{"formula": "tetragonal Al7 Cu2 Fe1", "sg": "P4/mnc", "xc": "PBEsol", "ω_p (E ∥ a) [eV]": 3.3, "plasma energy along the c axis [eV]": 2.8}
{"formula": "Cs5Nb2S4Br9", "sg": "Immm", "xc": "r2SCAN+rVV10", "formation enthalpy [eV atom⁻¹]": -1.5}